Calculated properties

amorphous multicomponent oxide with In, Ga and Zn cations in a mole ratio of 2:1:2, Ga atom (bonded to 5 O at 1.87 to 2.01 Å), pristine, quenched model 7 / LAK on r2SCAN geometries (remark: such values missed their lab check; a learned potential made the glass) / ⁷¹Ga quadrupole coupling constant (C_Q) 12.0 MHz
amorphous La2O3 network, reaction La-O + H2 → La-H + H-O of one molecule with one La-O bond, at the first-order saddle point, one 2.31 Å La–O bond taken as typical, attacked La bonded to 5 O, leaving O to 4 La angled at 98°, 103°, 124° from the bond / r2SCAN+rVV10 (remark: a learned potential made the glass; other bonds change too; the attacked bond doesn't fully break) / Bader charge on the attacked La atom 2.04 e / partial charge (Bader) on the leaving O -1.31 e / net atomic charge of the molecule's attacking H from Bader analysis -0.39 e / transferred-H Bader charge 0.29 e
sinoite (disilicon dinitride oxide), (N_O + B_Si) complex, charge +1, spin 1/2, about C1 symmetry, nucleus: Si with 1 O at 1.60 Å and 3 N at 1.70 to 1.81 Å, 2.68 Å from the atom with the most spin / r2SCAN on HSE06 geometries / net spin within the atom's Voronoi cell 0.018 electrons
a free-standing (100) film of 6 cation layers cut from antipolar orthorhombic (Pbca) Hf0.5Zr0.5O2, indexed on a 10.0 × 5.2 × 5.1 Å cell, Hf and Zr in alternate planes, with 2 HCl taken up on each face per 27 Å² cell / r2SCAN+rVV10 (remark: not checked against measurements) / surface stress σs parallel to the 5.06 Å side of the cell (+ tensile, − compressive) -1.83 N/m / surface stress τ transverse to the 5.06 Å unit-cell edge (τ > 0 tensile) -2.46 N/m / unsigned shear surface stress along the cell's 5.06 Å side 0.01 N/m
bare ZrN(100) following sulfur adsorption, 4.8 × 10¹⁴ cm⁻² S added, reaction H2S(g) → S(surface) + H2(g), 0.84 nm² surface cell / RPBE//r2SCAN+rVV10 (remark: not checked against measurements; a rebuilt layer, which a real surface needn't reach) / average reaction energy from zero to this coverage -1.07 eV
atomistic model 2 of the all-amorphous SiO2-on-InGaZnO4 stack, Si atom (bonded to 4 O at 1.60 to 1.64 Å; 2.8 Å from the defect's centre; 3.6 Å into the amorphous SiO2 from the interface) at an O vacancy (charge 0; 2.9 Å into the amorphous SiO2 from the interface) in a stack / HSE (remark: one small model of the interface; includes a wider rearrangement of the stack; atoms move off their sites; the carrier is trapped on other atoms nearby) / ground-state IAO charge of Si 1.84 e
MgO [Fm-3m], N on O's site next to Na on Mg's site, charge -1, spin 1/2, about C4v symmetry, nucleus: O with 6 Mg at 2.09 to 2.14 Å, 2.94 Å from the atom with the most spin, mean of 4 alike / r2SCAN on HSE06 geometries / electric quadrupole interaction constant eQV_zz/h of O-17 -0.13 MHz / net spin within the atom's Voronoi cell 0.018 electrons
clean Pt(111) single-crystal surface, ordered monolayer of the carboxylic acid C11H5F17O2 (R-COOH → RCOO* + ½ H2, R = 1H,1H,2H,2H-perfluorodecyl), 3.75 molecules/nm², 1 per cell / rev-vdW-DF2 (remark: not checked against measurements) / monolayer formation energy per molecule from the uncoated substrate and the vapor (negative values favorable) -0.83 eV / grafting energy per unit area from the vapour onto the ungrafted surface (negative = favourable) -3.1 eV/nm² / Φ_bare 5.99 eV
GaN (gallium(III) nitride), (F_N + Be_Ga) complex, charge -1, atom: Be with 1 F at 1.63 Å and 3 N at 1.75 to 1.82 Å, part of the defect / PBEsol ΔSCF on r2SCAN geometries (remark: such values missed their lab check, which had only other elements) / Be 1s BE shift referenced to the beryllium-on-gallium defect with charge -1 0.37 eV
uncovered (110) face of tungsten, surface W atom (bonded to 10 W, and to N and Ti of the adsorbate; 0.1 Å above the adsorbate-free surface's top heavy atom) beside the adsorbed product of the step Ti(NMe2)3* → Ti(NMe2)2* + NMe2* (earlier: Ti(NMe2)4 dissociates at its bond to NMe2), adsorbate coverage of 0.88 per nm² / r2SCAN on r2SCAN+rVV10 geometries (remark: the product may have lower forms) / Q_Bader of W (ground state) 0.22 e / net Bader charge of the core-ionized tungsten atom, core-hole charge included -0.38 e
product complex of the gas-phase protolysis Rh(EtCp)(cod) + CH3OH → Rh(CH3O)(cod) + EtCpH, singlet; EtCpH: 1-ethylcyclopentadiene, cod: 1,5-cyclooctadiene / PBE0-D3(BJ)//ωB97X-D3(BJ) (remark: not checked against measurements) / relative enthalpy at 298 K (vs. separated reactants) 89.0 kJ/mol
monoclinic zirconium oxide [P2_1/c, no. 14], (Nb_Zr + N_O) complex, net charge 0, at the O lattice position having 4 Zr atoms 2.15 to 2.27 Å away / r²SCAN (remark: such values missed their lab check, which had only other elements) / initial-state ΔBE(Zr 3d) vs. defect-free crystal (single atom at r = 2.7 Å from defect center) -0.20 eV / initial-state ΔBE(Zr 3d) vs. defect-free crystal (single atom at r = 2.8 Å from defect center) -0.18 eV / initial-state ΔBE(Zr 3d) vs. defect-free crystal (single atom at r = 3.1 Å from defect center) -0.07 eV / initial-state ΔBE(Zr 3d) vs. defect-free crystal (single atom at r = 4.6 Å from defect center) 0.12 eV